DFT results

Cd2Pb2P3Sb [C2] by r²SCAN -> mean distance from the Pb site to its 4 nearest neighbours 2.704 Å
SrZrPb2O7 [C2] by r²SCAN -> mean distance from the Pb site to its 4 nearest neighbours 2.137 Å
PbSi2Ge2 [Cm] by r²SCAN -> mean distance from the Pb site to its 4 nearest neighbours 2.673 Å
Cu2CdPbSTe3 [Cm] by r²SCAN -> mean distance from the Pb site to its 4 nearest neighbours 2.850 Å